## amorphous In-Zn oxide (In:Zn = 5:1), In atom (bonded to 4 O and 1 H; to 5 O without the defect; 2.24 Å from the defect) at an O vacancy holding one H (charge +1; as H on metal; the missing O was bonded to 4 In; nearest metals In at 2.0 Å, In at 2.4 Å, In at 2.4 Å, In at 2.9 Å and In at 3.4 Å)
r2SCAN results
remark: not checked against measurements; a learned potential made the glass; without the cell's charged background, about 0.2 eV higher per unit of positive charge; with the core hole its sign may differ
initial-state In 1s binding energy relative to the average for indium in the defect-free film: 0.32 eV
In 1s binding energy shift without final-state effects, relative to the same atom in the absence of the defect: 0.43 eV

## amorphous indium gallium zinc oxide with an atomic ratio of In:Ga:Zn = 5:1:6, In atom (with a share of the trapped electrons; neighbours O at 2.10, 2.32, 2.35, 2.39 and 2.47 Å; nearest metal Zn at 2.72 Å; 2.86 Å from the defect) at interstitial H (charge -1; as a hydroxyl; nearest metals Zn at 2.6 Å, In at 2.7 Å, Ga at 2.8 Å, In at 2.9 Å and In at 2.9 Å)
r2SCAN results
remark: not checked against measurements; a learned potential made the glass; it may ionize in a larger cell; metals trap two of the electrons, and in HSE06 such forms are almost never as stable as charge +1; without the cell's charged background, about 0.2 eV higher per unit of positive charge; with the core hole its sign may differ
initial-state In 1s binding energy relative to the average for indium in the defect-free film: 0.16 eV
In 1s binding energy shift without final-state effects, relative to the same atom in the absence of the defect: 0.15 eV

## amorphous indium gallium zinc oxide with an atomic ratio of In:Ga:Zn = 1:4:1, In atom (bonded to 5 O; to 4 O without the defect; 3.35 Å from the defect) at an O vacancy with one H 3.1 Å away (charge -1; as H on metal; the missing O was bonded to 3 Ga; the metals nearest to the vacant site are Ga at 1.6 Å, Ga at 2.3 Å, Ga at 2.6 Å, Ga at 3.0 Å and Zn at 3.2 Å)
r2SCAN results
remark: not checked against measurements; a learned potential made the glass; it may ionize in a larger cell; metals trap two of the electrons, and in HSE06 such forms are almost never as stable as charge +1; includes a lasting rearrangement of the glass; without the cell's charged background, about 0.2 eV higher per unit of positive charge; with the core hole its sign may differ
initial-state In 1s binding energy relative to the average for indium in the defect-free film: 0.16 eV
In 1s binding energy shift without final-state effects, relative to the same atom in the absence of the defect: -0.25 eV

## amorphous indium gallium zinc oxide with an atomic ratio of In:Ga:Zn = 4:1:1, In atom (bonded to 6 O; 3.97 Å from the defect) at an O vacancy with one H 4.2 Å away (charge -1; as H on metal; the missing O was bonded to 1 In and 2 Ga; the metals nearest to the vacant site are Zn at 1.7 Å, In at 1.8 Å, In at 2.3 Å, In at 2.4 Å and Ga at 3.5 Å)
r2SCAN results
remark: not checked against measurements; a learned potential made the glass; metals trap two of the electrons, and in HSE06 such forms are almost never as stable as charge +1; without the cell's charged background, about 0.2 eV higher per unit of positive charge; with the core hole its sign may differ
initial-state In 1s binding energy relative to the average for indium in the defect-free film: 0.14 eV
In 1s binding energy shift without final-state effects, relative to the same atom in the absence of the defect: 0.21 eV